Computed values

compound	space group	theory	result
WMnPt$_{4}$	P4/mmm	r²SCAN	DOS at E$_{F}$ 0.50 per eV per atom
Ti$_{6}$NbIn$_{3}$	P2$_{1}$/m	r²SCAN	mean atomic volume 18.5 A^3/atom
Ra$_{2}$MgBr$_{6}$	P2$_{1}$/c	r²SCAN+rVV10	formation energy relative to the convex hull 8 meV per atom; cohesive energy of the solid 3.80 eV atom⁻¹; mass per unit volume 5.27 g cm⁻³; heat of formation with spin-orbit effects included -2.230 eV atom⁻¹
CaCd$_{3}$Br$_{8}$	R$\bar{3}$m	r²SCAN+rVV10 shifted to the HSE06 gap	long-wavelength limit of the optical refractive index n$_{∞}$ 1.94; ε$_{inf}$ 3.75; refractive index at a wavelength of 589 nm 1.99; long-wavelength birefringence 0.029; optical birefringence at 589 nm 0.031; reciprocal dispersive power 27
C$_{24}$H$_{48}$N$_{2}$O$_{2}$	P$\bar{1}$	r²SCAN+rVV10 shifted to the HSE06 gap	refractive index n at 55° from [100] (λ = 589 nm) 1.60; refractive index n at 39° from [100] (λ = 589 nm) 1.61; refractive index at 589 nm at 25° to the c axis 1.62
ScPt$_{2}$Zn$_{4}$	P4$_{2}$/mnm	r²SCAN	scandium 3d occupation number per atom 1.8; E$_{F}$-referenced center of mass of the occupied Sc 3d partial DOS -2.46 eV; platinum 5d occupation number per atom 9.3; E$_{F}$-referenced center of mass of the occupied Pt 5d partial DOS -3.54 eV; zinc 3d occupation number per atom 10; E$_{F}$-referenced center of mass of the occupied Zn 3d partial DOS -7.56 eV
ZrNi$_{6}$Zn$_{5}$	P2/m	r²SCAN	ε$_{2}$^inter(0.5 eV) 69; ε$_{2}$^inter(0.75 eV) 45; ε$_{2}$^inter(1 eV) 35; ε$_{2}$^inter(1.25 eV) 29; ε$_{2}$^inter(1.5 eV) 27; ε$_{2}$^inter(2 eV) 21
C$_{5}$H$_{4}$NO$_{3}$PSn	P2$_{1}$/c	r²SCAN+rVV10 shifted to the HSE06 gap	long-wavelength limit of the optical refractive index n$_{∞}$ 1.80; ε$_{inf}$ 3.22; refractive index at a wavelength of 589 nm 1.84; long-wavelength birefringence 0.201; optical birefringence at 589 nm 0.219; reciprocal dispersive power 24